Simulation summary

crystal, case, functional, remark, transition level above valence band of amorphous In2O3 (+2/+1) [eV]
interstitial O near the a-HfO2/a-In2O3 interface, "0.0 Å into the amorphous HfO2 from interface 1, bonded to 1 Hf + 2 O at charge +2, bonded to 2 Hf + 1 In at charge -2", TASK, one site in one model; one charge is only metastable; not converged with the cell's size; the same calculation in HSE06 missed its lab check, -0.23